DFT results

CdP2 (space group P21/c) was studied in r2SCAN shifted to the HSE06 gap, where its calculated onset above band gap equals 0.08 eV, its onset of direct absorption at 10 per μm equals 2.91 eV, its direct absorption at 589 nm equals 3.7 per μm and its efficiency of an ideal solar cell 0.5 μm thick by direct absorption equals 29.6 %. Within r2SCAN shifted to the HSE06 gap, LaBiO4 (space group P21/c) is found to have a calculated onset above band gap of 0.32 eV, an onset of direct absorption at 10 per μm of 2.92 eV, a direct absorption at 589 nm of 0.00 per μm and an efficiency of an ideal solar cell 0.5 μm thick by direct absorption of 12.8 %. Within r2SCAN+rVV10 shifted to the HSE06 gap, Cs3Rb2KAs2 (space group P3m1) is found to have a calculated onset above band gap of 0.36 eV, an onset of direct absorption at 10 per μm of 1.51 eV, a direct absorption at 589 nm of 23 per μm and an efficiency of an ideal solar cell 0.5 μm thick by direct absorption of 10.4 %. RbGd2Ag3Te5 (space group Cmcm) was studied in r2SCAN+rVV10 shifted to the HSE06 gap, where its calculated onset above band gap equals 0.30 eV, its onset of direct absorption at 10 per μm equals 2.37 eV, its direct absorption at 589 nm equals 4.6 per μm and its efficiency of an ideal solar cell 0.5 μm thick by direct absorption equals 21.6 %. LiAs (space group P21/c) was studied in r2SCAN shifted to the HSE06 gap, where its calculated onset above band gap equals 0.49 eV, its onset of direct absorption at 10 per μm equals 1.77 eV, its direct absorption at 589 nm equals 25 per μm and its efficiency of an ideal solar cell 0.5 μm thick by direct absorption equals 19.7 %. BaAgAuGeSe4 (space group C2) was studied in r2SCAN+rVV10 shifted to the HSE06 gap, where its calculated onset above band gap equals 1.15 eV, its onset of direct absorption at 10 per μm equals 2.67 eV, its direct absorption at 589 nm equals 1.4 per μm and its efficiency of an ideal solar cell 0.5 μm thick by direct absorption equals 14.3 %. Eu2SiS4 (space group P21/m) was studied in r2SCAN shifted to the HSE06 gap, where its calculated onset above band gap equals 0.08 eV, its onset of direct absorption at 10 per μm equals 3.19 eV, its direct absorption at 589 nm equals 1.8 per μm and its efficiency of an ideal solar cell 0.5 μm thick by direct absorption equals 20.2 %. BaGaGeH (space group P3m1) was studied in r2SCAN shifted to the HSE06 gap, where its calculated onset above band gap equals 0.03 eV, its onset of direct absorption at 10 per μm equals 1.48 eV, its direct absorption at 589 nm equals 23 per μm and its efficiency of an ideal solar cell 0.5 μm thick by direct absorption equals 27.6 %. Within r2SCAN+rVV10 shifted to the HSE06 gap, Rb2NbBr6 (space group I4/mmm) is found to have a calculated onset above band gap of 0.27 eV, an onset of direct absorption at 10 per μm of 3.00 eV, a direct absorption at 589 nm of 0.16 per μm and an efficiency of an ideal solar cell 0.5 μm thick by direct absorption of 6.3 %. Within r2SCAN shifted to the HSE06 gap, LaMgCuP2 (space group P3m1) is found to have a calculated onset above band gap of 0.79 eV, an onset of direct absorption at 10 per μm of 2.04 eV, a direct absorption at 589 nm of 18 per μm and an efficiency of an ideal solar cell 0.5 μm thick by direct absorption of 12.5 %. Y3O3Te (space group R-3) was studied in r2SCAN shifted to the HSE06 gap, where its calculated onset above band gap equals 0.67 eV, its onset of direct absorption at 10 per μm equals 1.19 eV, its direct absorption at 589 nm equals 23 per μm and its efficiency of an ideal solar cell 0.5 μm thick by direct absorption equals 7.4 %. Li2Tl3Br5 (space group Immm) was studied in r2SCAN shifted to the HSE06 gap + spin-orbit coupling, where its calculated onset above band gap equals 0.46 eV, its onset of direct absorption at 10 per μm equals 3.83 eV, its direct absorption at 589 nm equals 0.00 per μm and its efficiency of an ideal solar cell 0.5 μm thick by direct absorption equals 3.6 %. HgSnSe (space group R3m) was studied in r2SCAN+rVV10 shifted to the HSE06 gap, where its calculated onset above band gap equals 0.27 eV, its onset of direct absorption at 10 per μm equals 2.17 eV, its direct absorption at 589 nm equals 4.0 per μm and its efficiency of an ideal solar cell 0.5 μm thick by direct absorption equals 21.1 %. Fr2CuH3 (space group C2/c) was studied in r2SCAN shifted to the HSE06 gap, where its calculated onset above band gap equals 0.36 eV, its onset of direct absorption at 10 per μm equals 3.33 eV, its direct absorption at 589 nm equals 0.00 per μm and its efficiency of an ideal solar cell 0.5 μm thick by direct absorption equals 9.5 %. Within r2SCAN+U shifted to the HSE06 gap, Mn2SnV3(PO4)6 (space group P1) is found to have a calculated onset above band gap of 0.01 eV, an onset of direct absorption at 10 per μm of 1.70 eV, a direct absorption at 589 nm of 0.00 per μm and an efficiency of an ideal solar cell 0.5 μm thick by direct absorption of 14.6 %. Within r2SCAN+rVV10 shifted to the HSE06 gap, Cs2UO2Se2 (space group C2/m) is found to have a calculated onset above band gap of 0.07 eV, an onset of direct absorption at 10 per μm of 2.52 eV, a direct absorption at 589 nm of 0.00 per μm and an efficiency of an ideal solar cell 0.5 μm thick by direct absorption of 14.4 %. Within r2SCAN shifted to the HSE06 gap, RbAgCuF6 (space group C2) is found to have a calculated onset above band gap of 0.10 eV, an onset of direct absorption at 10 per μm of 2.65 eV, a direct absorption at 589 nm of 0.00 per μm and an efficiency of an ideal solar cell 0.5 μm thick by direct absorption of 6.9 %. Cu3Mo4O12 (space group R-3) was studied in r2SCAN+U shifted to the HSE06 gap, where its calculated onset above band gap equals 0.01 eV, its onset of direct absorption at 10 per μm equals 0.97 eV, its direct absorption at 589 nm equals 36 per μm and its efficiency of an ideal solar cell 0.5 μm thick by direct absorption equals 6.3 %. Within r2SCAN+rVV10 shifted to the HSE06 gap, K2NdTbSe4 (space group P2/m) (remark: 4f levels left out) is found to have a calculated onset above band gap of 0.63 eV, an onset of direct absorption at 10 per μm of 3.41 eV, a direct absorption at 589 nm of 0.00 per μm and an efficiency of an ideal solar cell 0.5 μm thick by direct absorption of 2.5 %. Y4N2S3 (space group C2/c) was studied in r2SCAN shifted to the HSE06 gap, where its calculated onset above band gap equals 0.39 eV, its onset of direct absorption at 10 per μm equals 3.60 eV, its direct absorption at 589 nm equals 0.00 per μm and its efficiency of an ideal solar cell 0.5 μm thick by direct absorption equals 5.6 %. Within r2SCAN shifted to the HSE06 gap + spin-orbit coupling, W2SeS3 (space group P-6m2) is found to have a calculated onset above band gap of 0.67 eV, an onset of direct absorption at 10 per μm of 2.32 eV, a direct absorption at 589 nm of 5.5 per μm and an efficiency of an ideal solar cell 0.5 μm thick by direct absorption of 15.7 %. La7BBr12 (space group R-3) was studied in r2SCAN+rVV10 shifted to the HSE06 gap, where its calculated onset above band gap equals 0.07 eV, its onset of direct absorption at 10 per μm equals 0.48 eV, its direct absorption at 589 nm equals 14 per μm and its efficiency of an ideal solar cell 0.5 μm thick by direct absorption equals 8.2 %. Within r2SCAN+rVV10 shifted to the HSE06 gap, C10H12Br4N2Pb (space group C2/m) is found to have a calculated onset above band gap of 0.13 eV, an onset of direct absorption at 10 per μm of 2.63 eV, a direct absorption at 589 nm of 2.1 per μm and an efficiency of an ideal solar cell 0.5 μm thick by direct absorption of 22.0 %. Within r2SCAN shifted to the HSE06 gap, CuMg2InS4 (space group I-42m) is found to have a calculated onset above band gap of 0.03 eV, an onset of direct absorption at 10 per μm of 3.26 eV, a direct absorption at 589 nm of 0.00 per μm and an efficiency of an ideal solar cell 0.5 μm thick by direct absorption of 13.3 %.